tetradymite Bi2Te2S was studied in r2SCAN+D4, where its formation energy equals -0.3 eV per atom.

K6Be4O(CO3)6 [R-3] was studied in r²SCAN, where its formation energy equals -2.1 eV per atom.

Y2MoFe3 [P6_3/mmc] was studied in GGA-PBEsol, where its formation energy equals 0.0 eV per atom.

ScIrS3 [P-1] was studied in r2SCAN+rVV10, where its formation energy equals -1.3 eV per atom.

Within r2SCAN+rVV10, Ag2CuPO4 [P2_1] is found to have a formation energy of -1.3 eV per atom.

Sr2Be2Si15 [R3] was studied in r²SCAN, where its formation energy equals 0.0 eV per atom.

Mn5CP2 [Pnma] was studied in r2SCAN+rVV10, where its formation energy equals -0.4 eV per atom.

Within r2SCAN+U, Cu3FeRh4O9 [P-6m2] is found to have a formation energy of -1.0 eV per atom.

Au2HgAs2 [Cmcm] was studied in r2SCAN+rVV10, where its formation energy equals 0.0 eV per atom.

Ni2Pd5Cu4Au [P4/mmm] was studied in GGA-PBEsol, where its formation energy equals -0.1 eV per atom.

SmMoRuSi2 [I-4m2] was studied in GGA-PBEsol, where its formation energy equals -0.6 eV per atom.

Within r²SCAN, Ru2WO6 [P2/c] is found to have a formation energy of -1.6 eV per atom.

Within r2SCAN+U+rVV10, CoSnF4 [C2/c] is found to have a formation energy of -2.4 eV per atom.

Within r²SCAN, ZnTaN2 [Pmma] (no spin) is found to have a formation energy of -0.7 eV per atom.

BiNbO4 [Cc] was studied in r²SCAN, where its formation energy equals -2.2 eV per atom.

Within r²SCAN, EuPtTiTe5 [Cmmm] is found to have a formation energy of -0.7 eV per atom.

Au2RuMoO6 [P3] was studied in r²SCAN, where its formation energy equals -1.2 eV per atom.

Within r2SCAN+rVV10, TaVSbTe6 [P3] is found to have a formation energy of -0.3 eV per atom.

Within r²SCAN, CoPb [P4/nmm] is found to have a formation energy of 0.0 eV per atom.

Within r2SCAN+rVV10, ScMn3P3 [Cmc2_1] is found to have a formation energy of -0.8 eV per atom.

Within r²SCAN, Sr4O3 [P4/nmm] is found to have a formation energy of -2.5 eV per atom.

Cs6Ti7Te14 [R-3] was studied in r²SCAN, where its formation energy equals -1.0 eV per atom.

NiNb2N4 [P-1] was studied in r²SCAN, where its formation energy equals -0.6 eV per atom.

Within r2SCAN+U, V3As2O9 [P4bm] is found to have a formation energy of -2.1 eV per atom.

SrThN2 [R-3m] was studied in r²SCAN, where its formation energy equals -1.5 eV per atom.

Within r²SCAN, Co3NiAlSi3 [Pm] is found to have a formation energy of -0.4 eV per atom.

NbNiSi [Cmcm] was studied in r²SCAN, where its formation energy equals -0.7 eV per atom.

Within r²SCAN, CsIrZnH6 [Pnma] (ISPIN = 1) is found to have a formation energy of -0.2 eV per atom.

MgNi2Pd9Te2 [P4/mmm] was studied in r²SCAN, where its formation energy equals -0.3 eV per atom.

Within r²SCAN, Cu3Zn2O5 [P2] is found to have a formation energy of -1.1 eV per atom.

Within r2SCAN+rVV10, Fe3Zn3As4 [Cm] is found to have a formation energy of 0.0 eV per atom.

Ti2MoAs5 [C2/m] was studied in r2SCAN+rVV10, where its formation energy equals -0.6 eV per atom.